Simulation summary

BaSrGa2Se5 [No. 14] by r²SCAN → volume 29 Å³ per atom
MnFe4N5 [No. 82], double counting: fixed, bands: r2scan, kelvin: 600 by r²SCAN+DMFT at 600 K with a fixed double counting, paramagnetic → paramagnet's gap by DMFT 0.0 eV, paramagnet's largest lasting local moment along one axis by DMFT 0.78 μB, largest instantaneous local moment along one axis by DMFT 2.07 μB
magnesium heptaboride [No. 74] by HSE06 → computed least direct gap 2.48 eV
MgAg2GePo4 [No. 82] by r²SCAN → density 6.77 g/cm³, energy above competing phases 77 meV/atom, cohesive energy 2.63 eV/atom, states at Fermi level 0.00 per eV per atom
YAu3P2 [No. 72] by r²SCAN+rVV10 → net moment 0.0 μB per atom
MgBeSe2 [No. 129] by r²SCAN+rVV10 → computed band gap 2.8 eV
Fr2NiFeO4 [No. 148] by r²SCAN+U → computed least direct gap 2.01 eV
Co4NiB [No. 63] by r²SCAN → bulk modulus 214 GPa